DFT results

When the reaction OH* + aniline → NHPh* + H2O (surface group's replacement) on hydroxylated (111) surface of bixbyite-type In2O3, bearing 3.4 bridging OH groups per square nanometre (surface cell area 1.78 nm²) is calculated with transition-state theory on rev-vdW-DF2//r2SCAN+rVV10 (remark: not checked against measurements; a higher saddle may lie on the way; the product isn't quite the equation's; the products lie above the transition state), the log10 of the rate constant in s⁻¹ from the adsorbed state at 100 °C is 5.5, the log10 of the rate constant in s⁻¹ from the adsorbed state at 200 °C is 7.1, the log10 of the rate constant in s⁻¹ from the adsorbed state at 300 °C is 8.1 and the log10 of the rate constant in s⁻¹ from the adsorbed state at 400 °C is 8.9.
When off-center H on the Rh site in rhodium aluminide in Pm-3m, no. 221 is calculated with r2SCAN + defect scattering theory (remark: not checked against measurements), the residual resistivity per atomic percent in the dilute limit is 9.85 μΩ cm per at.%.
We ran r2SCAN+rVV10 on originally adsorbate-free Si(100) with buckled dimer rows in p(2×2) order, with 6.8 HBr nm⁻² added by adsorption (surface unit cell of 1.18 nm²) (remark: a rebuilt layer, which a real surface needn't reach) and found that its mean Bader charge before the modification (lifted surface Si bonded to 2 Br and 1 H of the added atoms) is -0.35 e, its mean Bader charge after the modification (lifted surface Si bonded to 2 Br and 1 H of the added atoms) is 1.99 e, its mean length of the intact back bonds to Si before the modification (lifted surface Si bonded to 2 Br and 1 H of the added atoms) is 2.338 Å and its mean length of the intact back bonds to Si after the modification (lifted surface Si bonded to 2 Br and 1 H of the added atoms) is 2.369 Å.
When the reaction Ru(Me-amd)(CO)* → Ru(Me-amd)* + CO* on Ru(10-15) (Me-amd: N,N'-dimethylacetamidinate) is calculated with harmonic transition-state theory on rev-vdW-DF2 (remark: this method missed its lab check on barriers), the log10 k_fwd (s⁻¹) at 200 °C is 11.4, the log10 k_fwd (s⁻¹) at 300 °C is 11.6, the log10 k_fwd (s⁻¹) at 400 °C is 11.8 and the lg(k_rev/s⁻¹) at 300 °C, site-normalised, unit coverages is 10.5.